Calculated properties

crystal, symmetry, system, theory, remark, result
GeO2, Cc, "(010) surface, 8.9 Å film", HSE06, "doubtful: the cells may differ in a second way, such as a distortion that only some of them made, so their differences needn't come from the stated change", ionization potential 9.5 eV
(100)-oriented Fe2Pd3Ni surface, "C2/m, no. 12", 7.9 Å thick layer, EAM (force field), -, surface energy γ 1.9 J/m^2
(010)-oriented CrPtNi3 surface, "C2/m, no. 12", 3.6 Å thick layer, HSE06, -, E_vac − EF 5.0 eV
spinel Mg2VO4, -, "Ge on the Mg site (Ge_Mg), 1 out of 8", PBEsol, -, electronic density of states near the Fermi level (within about 0.4 eV) 0.341 states/eV per atom; spin polarisation of the electronic states near the Fermi level 98.86 %; total magnetic moment per cell 6 μ_B; highest spin magnetic moment among all atomic sites 1.265 μ_B